Simulation summary

Within ωB97M-V//ωB97X-D3(BJ), the Cr(CO)3(PH3) + CO⁺ product channel in the gas-phase dissociation of Cr(CO)4(PH3)⁺ (remark: not checked against measurements; far from the other functionals; the double hybrid and the other functionals disagree; a ground state's spin is unsure) is found to have a dissociation energy at 0 K of 9.05 eV. Within r²SCAN on HSE06 geometries, the F-Fe pair (F_{O}–Fe_{Ga}) in beta-gallium oxide in C2/m, No. 12 (charge 0, spin 2, on the O site with 3 Ga at a mean 1.91 Å and the Ga site with 6 O at a mean 2.00 Å, about C1 symmetry, nucleus: O with 3 Ga at 1.84 to 2.03 Å and 1 Fe at 2.13 Å, 2.13 Å from the atom with the most spin) (remark: the sign means little, as η is near 1) is found to have a quadrupole coupling eQVzz/h of ¹⁷O of 3.01 MHz. Within HSE06, a vanadium dopant on an Al site in wurtzite aluminum nitride in P6_3mc, No. 186 (charge -1, spin 3/2, about C1 symmetry, nucleus: Al with 4 N at 1.84 to 1.90 Å, 3.13 Å from the atom with the most spin) (remark: the isotropic part lacks core polarization) is found to have an isotropic ²⁷Al hyperfine coupling a of 6.83 MHz and an axial ²⁷Al hyperfine coupling b (A∥ = a + 2b) of 0.68 MHz. Tantalum impurity atoms dissolved in zirconium carbide (ZrC) in Fm-3m, No. 225 (chemical potentials bounded by the elemental phases or spontaneous vacancy formation, competing compounds not considered) was studied in RPBE on r²SCAN geometries (remark: not checked against measurements), where its equilibrium activation energy of diffusion as an interstitial, from its most stable site (Zr-rich) equals 10.65 eV and its equilibrium activation energy of diffusion as an interstitial, from its most stable site (C-rich) equals 11.53 eV. Within TASK, interstitial O near the interface of monoclinic ZrO2(001) on amorphous SiO2 (4.1 Å into the amorphous SiO2 from interface 1, bonded to 2 Si at charge 0, bonded to 2 Si at charge -2) (remark: one site in one model; a metastable level in HSE06; includes a wider rearrangement of the stack; the defect moves or rebonds away from this site; not converged with the cell's size; its depth differs with its charge; the same calculation in HSE06 missed its lab check) is found to have a transition level above valence band of monoclinic ZrO2 (-1/-2) of 1.78 eV. An O atom (bonded to 1 In and 2 Ga; 2.93 Å from the defect) at an O vacancy holding two H (charge +2; as one H on metal and a hydroxyl; the missing O was bonded to 4 In; nearest metals In at 2.1 Å, In at 2.2 Å, In at 2.5 Å, In at 2.6 Å and Ga at 3.6 Å) in amorphous ternary oxide containing indium and gallium in a mole ratio of 2 to 1 was studied in LAK on r²SCAN geometries (remark: such values missed their lab check; a learned potential made the glass), where its quadrupole coupling C_Q of ¹⁷O equals 5.36 MHz. Within transition-state theory with Eckart tunneling on PW6B95-D3(BJ)//ωB97X-D3(BJ), the insertion reaction Pt(CH3)2(CO)2 + SiCl2 → Pt(SiCl2CH3)(CH3)(CO)2 in the gas phase (remark: the same calculation in ωB97M-V missed its lab check on rates; overstated, as the saddle lies below the reactants; may be far slower at low pressure) is found to have a log10 of the rate constant in cm³ molecule⁻¹ s⁻¹ (100 °C, high-pressure limit) of -13.8, a log10 of the rate constant in cm³ molecule⁻¹ s⁻¹ (200 °C, high-pressure limit) of -14.2, a log10 of the rate constant in cm³ molecule⁻¹ s⁻¹ (300 °C, high-pressure limit) of -14.4 and a log10 of the rate constant in cm³ molecule⁻¹ s⁻¹ (400 °C, high-pressure limit) of -14.5. An In atom (bonded to 5 O at 2.06 to 2.34 Å) in a-In–Ga–Zn–O with cation ratio In:Ga:Zn = 1:1:2 (pristine, quenched model 7) was studied in HSE06 on r²SCAN geometries (remark: such values missed their lab check, which had only other elements; a learned potential made the glass; the sign means little, as η is near 1), where its quadrupole coupling C_Q of ¹¹⁵In equals -210 MHz. A Hf dopant on a Nb site in trigonal lithium niobate was studied in HSE06 (remark: spin-orbit coupling matters here, and is left out; less sure for a partly filled d or f shell; the host's gap is unsure), where its transition level above valence band (+3/+1) equals 1.18 eV, its transition level below conduction band (+3/+1) equals 3.95 eV, its transition level above valence band (+1/-1) equals 1.26 eV and its transition level below conduction band (+1/-1) equals 3.87 eV. a missing nitrogen atom with 2 added hydrogen atoms near the GaN(0001)/Al2O3 interface (Al2O3/GaN interface 1, gallium-polar (0001) orientation of the GaN, 1.5 Å into the GaN) was studied in HSE06 (remark: one site in one model; the defect moves or rebonds away from this site; includes a wider rearrangement of the stack; the passivant doesn't stay bonded at the defect; its depth differs with its charge; not checked against measurements), where its binding energy (positive if bound) relative to 2 separate atoms of interstitial H 5.1 Å into the GaN (Fermi level at the VBM of GaN) equals 0.49 eV and its binding energy (positive if bound) relative to 2 separate atoms of interstitial H 5.1 Å into the GaN (Fermi level at mid-gap of GaN) equals 0.90 eV. Within a mean-field microkinetic model on rev-vdW-DF2 (worse than guessing on published processes), thermal atomic layer deposition of TiSi2 on the Si-terminated (021) surface of C49-phase TiSi2 (lattice parameters a < c < b) using TiF4 followed by Si3H8 (doses: 10 Pa for 2 s then 100 Pa for 10 s, with 5 s purges) (remark: this model missed its lab check; some by-products' volatility is assumed; self-limited growth; the amount may depend on the film's assumed reach) is found to have a net Si growth per cycle (400 °C) of 13 atoms/nm² and a net Ti growth per cycle (400 °C) of 6.4 atoms/nm². The Nb-Sc pair (Nb_{Hf}–Sc_{Hf}) in monoclinic hafnium oxide in P2_1/c, No. 14 (global-minimum configuration found for each charge state) was studied in HSE06 (remark: the supercell may bias an open shell's anisotropy; not checked against measurements), where its slope of the formation energy with tensile biaxial strain in the (001) plane (charge +1, Fermi level at the valence band top) equals 77 meV/% and its slope of the formation energy with tensile strain under uniaxial stress along [100] (charge +1, Fermi level at the valence band top) equals 24 meV/%. Within r2SCAN, migration of the Sn_{Si}–Va_{Si} pair in zincblende silicon carbide (path: the lowest for long-range travel, charge +1) (remark: not checked against measurements) is found to have a migration barrier at a hydrostatic volume change of -1.5% of 7.493 eV, a migration barrier at a hydrostatic volume change of +1.5% of 6.954 eV, a migration barrier at -2% biaxial strain in the (001) plane in the most favourable orientation of 7.082 eV, a migration barrier at +2% biaxial strain in the (001) plane in the most favourable orientation of 6.305 eV, a migration barrier at -1% strain under uniaxial stress along [110] in the most favourable orientation of 7.299 eV and a migration barrier at +1% strain under uniaxial stress along [110] in the most favourable orientation of 7.086 eV. Si on Y's site in cubic Y2O3 in Ia-3 (on the Y site with 6 O neighbours at a mean 2.28 Å, net spin 1 μB at charge 0 and 0 μB at charge -1, in a metastable form at charge -1) was studied in DD-r²SCAN + one-dimensional multiphonon theory with HSE06 coupling (remark: one charge is never the lowest (negative U); a lower electronic state was found; such values missed their lab check badly, and real capture can be far faster), where its direct multiphonon capture cross-section at 300 K (electron capture at charge 0) equals 1.3e-14 cm². Within r²SCAN on r²SCAN+rVV10 geometries, a free-standing (-111) film of 6 cation layers cut from monoclinic (P21/c) HfO2 (with 2 H2O taken up on each face, doped with 1 Si for Hf per 44 Å² cell, dopants in the outermost cation layer) (remark: the same calculation in r2SCAN+rVV10 missed its lab check; includes a lasting rearrangement of the host) is found to have a segregation energy from the film's middle (negative if favorable) of -1.327 eV per Si. oxygen vacancy near the Al2SiO5/GaN(0001) interface (2.5 Å deep in amorphous Al2SiO5, from the N-face GaN(000-1) interface (no. 2), at a site with bonds to 1 Al and 1 Si) was studied in HSE06 (remark: one site in one model; shallow levels aren't counted; a nearby site is lower; a lower state of another sort isn't counted; a lower structure may be missing), where its stable charge with the Fermi level at the VBM of GaN equals 2 e and its stable charge with the Fermi level at the CBM of GaN equals 0.00 e.